Computed values

Formula & Space group & Case & Functional & Result \\
\hline
corundum (Al$_2$O$_3$) & - & substitutional C on the Al site, Q = +3, S = 1, ~C1 & DFT-HSE06 & spin population summed over all Al atoms -0.04 electrons; spin population summed over all C atoms 0.00 electrons; spin population summed over all O atoms 2.04 electrons \\
2H-AlN & - & N vacancy, net charge 0, electron spin 1/2, roughly Cs local symmetry & DFT-HSE06 & spin population summed over all Al atoms 0.72 electrons; spin population summed over all N atoms 0.28 electrons \\
diamond cubic Si & Fd$\bar{3}$m, #227 & substitutional Al adjacent to substitutional Au, net charge -1, electron spin 1/2, roughly Cs local symmetry & r²SCAN on HSE06 geometries & spin population summed over all Al atoms 0.01 electrons; spin population summed over all Au atoms 0.16 electrons; spin population summed over all Si atoms 0.83 electrons \\